Calculated properties

## InGaZnO4 (space group P2/m), Si on Ga's site next to a vacancy of Zn, Ga and Zn ordered in rows, charge 0, spin 1/2, about C1 symmetry, nucleus: Ga with 4 O at 1.83 to 1.88 Å, 2.45 Å from the atom with the most spin
HSE06 results
remark: this charge is never the stable one
⁶⁹Ga quadrupolar coupling constant CQ: -17.9 MHz
EFG asymmetry (Vxx − Vyy)/Vzz: 0.55
Voronoi atomic spin population ρ: -0.005 electrons
s-projected spin magnetization within the atom's PAW sphere: -0.003 electrons
net p-electron spin within the atom's projector augmented-wave sphere: -0.005 electrons
atomic d spin population ρd (PAW sphere): 0.002 electrons